Pt3Se4Te2 [P-3m1], ordered, space group P-3m1, 67% unlike pairs; r2SCAN+rVV10 (remark: doubtful: it includes the strain energy of another functional's geometry); energy difference ΔE with respect to the P3m1 ordered configuration: 3.305 meV atom⁻¹
YSc2Al2N5 [R-3m]; PBEsol; effective mass of electrons: 0.30 m_e
SiGe5Sb8 [Pm]; r²SCAN; ΔHf: 0.28 eV/atom
TiSiC2 [P6_3mc]; MACE-MPA-0 (machine-learned potential) (remark: without LO-TO splitting); highest optical phonon frequency at Γ: 625 cm⁻¹
NaCuH2O2 [C2]; HSE03; computed Eg (direct): 4.085 eV
Li3Ag3Sn2 [Pmm2], +1% biaxial strain in the (001) plane; r²SCAN; density of states within about 0.2 eV of the Fermi energy: 0.253 states/eV per atom; strain energy Es: 1.016 meV atom⁻¹; mean in-plane stress (negative in compression): 0.895 GPa
TaTiN [P31m]; PET-OMAD-S (machine-learned potential); c44: 132.3 GPa; Poisson's ratio (Voigt–Reuss–Hill average): 0.270; polycrystalline longitudinal elastic wave velocity vl: 6.009 km s⁻¹; vt (polycrystal): 3.374 km s⁻¹; θD from the mean sound velocity: 481.7 K
BP [P6_3/mmc]; PBEsol; D_calc: 3.426 g/cm^3; mean NN distance: 2.164 Å; a: 3.043 Å; unit-cell edge length c: 5.052 Å; minimum pair distance r_min around B sites: 2.164 Å [measured: BP (cubic, F-43m): density 2.9 g/cm³ (298 K)]
WMoSe3Te [P3m1], -2.4% [0001] uniaxial strain; PBE+D3(BJ); effective mass of electrons: 0.47 m_e
BaSnHf2O6 [Pmm2], (001) plane strained biaxially by -0.8%; r²SCAN; volume: 14.2 A^3/atom
GeSi4C5 [P3m1]; MACE-MPA-0 (machine-learned potential); volume: 10.9 A^3/atom
wurtzite SiC, initially wurtzite; GFN1-xTB (tight binding); energy difference ΔE with respect to the P3m1 phase: 22.94 meV atom⁻¹
Ir4GeSi [P-6m2]; PET-OMat-S (machine-learned potential); wavenumber of the lowest-lying optical phonon at the Brillouin zone centre (negative if imaginary): -117.2 cm⁻¹
CaZrB4C4 [P4/m]; MACE-MPA-0 (machine-learned potential); volume: 9.6 A^3/atom
LaAlNb2O8 [C2]; LDA; computed energy gap: 3.04 eV
MgSiAs2O8 [Amm2], +1% uniaxial strain along [010]; PBEsol (remark: doubtful); mh* (harmonic average over directions): 2.781 m_e